TiMoSi4(001) slab (C2/m), d_slab = 21.2 Å / DFT-PBEsol / work function φ 4.34 eV
TiAlV2C4 (P-1) / DFT-r2SCAN / lattice parameter along the a axis 2.961 angstrom / lattice constant b 5.123 angstrom / cell parameter along the c axis 5.194 angstrom
Nb6PtGa(100) slab (I4/mmm), d_slab = 4.8 Å / HSE12s / computed E_gap 0.00 eV
Cd3S2Se(010) slab (Fdd2), d_slab = 12.5 Å / DFT-r2SCAN / ionisation energy 6.18 eV
Fe3O4 (I41/amd), Sn substituting for Fe (4-fold site), 1 in 12 / mBEEF / electronic density of states near the Fermi level (within about 0.4 eV) 0.468 states/eV per atom / degree of spin polarisation around EF -99.98 % / total spin moment ms of the cell 50 Bohr magnetons / largest local spin magnetic moment μ_spin 4.011 Bohr magnetons
NbW4CN4 (P3m1), As substituting for N (site 2 of 4), 1 in 16 / DFT-r2SCAN / ΔE_sub 2.75 eV
V3S4 (P63/m), Br dopant on a S site (Br_S) (4-fold site), substituted fraction x = 1/16 / MACE-MPA-0 (machine-learned potential) / ΔE_sub 0.67 eV
TiMnO4 (P21/c), neutral Mn vacancy (V_Mn), 36 atoms per supercell / DFT-r2SCAN / mean outward displacement of first-shell atoms from the defect site 0.117 angstrom / largest host-atom relaxation distance 0.217 angstrom
Al2PAs (C2), neutral P vacancy (V_P) (site 1 of 3), 36 atoms per supercell / DD-r2SCANH (remark: doubtful: a hybrid seldom loses a moment, so this one has probably kept a false state from its start) / computed largest eigenvalue gap in the neighborhood of the Fermi level 1.112 eV / computed E_LUMO − E_HOMO 0.000 eV / total spin moment ms of the cell 0.000 Bohr magnetons / largest local spin magnetic moment μ_spin 0.000 Bohr magnetons
La2Hf3O9 (I23), vanadium dopant on a Hf site, substituted fraction x = 1/6 / RS-DDH (remark: doubtful) / computed largest eigenvalue gap in the neighborhood of the Fermi level 3.602 eV
Sc6Ru5Ag (Immm), (001) surface, 6.7 Å film / DFT-PBEsol / work function φ 4.26 eV
RhPdAs(10-10) slab (P-62m), d_slab = 5.6 Å / DFT-r2SCAN / surface energy 1.50 J/m²
Co4PdNi3(010) slab (C2/m), d_slab = 3.8 Å / DFT-r2SCAN / magnetic moment 1.38 μB per atom
TiPd9Al2 (P4/mmm), neutral Pd vacancy (V_Pd) (site 2 of 4), 48 atoms per supercell / MGGAC / electronic density of states near the Fermi level (within about 0.4 eV) 0.490 states/eV per atom
TiNb2N3(11-20) slab (P-6m2), d_slab = 5.8 Å / DFT-r2SCAN / work function φ 4.04 eV
Ti2MnRh2CuGa2 (P-4m2), neutral antisite Mn on the Ga sublattice (Mn_Ga), 32 atoms per supercell / DFT-r2SCAN / mean outward displacement of first-shell atoms from the defect site 0.006 angstrom / largest host-atom relaxation distance 0.026 angstrom
Ru6GeSi5 (Pmmm), Ag dopant on a Ru site (Ag_Ru) (14-fold site), substituted fraction x = 1/12 / MS-B86bl (remark: doubtful: it includes the strain energy of another functional's geometry) / ΔE_sub 3.56 eV
SnS(100) slab (I4/m), d_slab = 5.5 Å / DFT-r2SCAN / surface energy 0.08 J/m²
Ga7P5Sb2 (Cm), Sn dopant on a Ga site (Sn_Ga) (site 3 of 7), substituted fraction x = 1/21 / DFT-r2SCAN / ΔE_sub 1.57 eV
Pt2NiCu5 (P-4m2) / vdW-DF2 / electronic density of states near the Fermi level (within about 0.4 eV) 0.686 states/eV per atom
Sc4In3AlN8 (Pm), neutral Al-on-In antisite (site 1 of 3), 32-atom cell, from the pure elements / MACE-MPA-0 (machine-learned potential) / energy of formation -2.61 eV
Ca2AsH (P4/nmm), (100) surface, 10.9 Å film / DFT-HSE06 / surface energy 0.61 J/m²
BaPtCu (P-6m2), Sr dopant on a Ba site (Sr_Ba), substituted fraction x = 1/8 / DFT-PBEsol / electronic density of states near the Fermi level (within about 0.4 eV) 0.432 states/eV per atom
Sn2PtSe6 (P-31m), sheet, 4 layers / vdW-DF2 / ionisation energy 6.13 eV